1. BaPdGe2 [Pmmn], (001) surface: DFT-r2SCAN surface formation energy 0.50 J/m2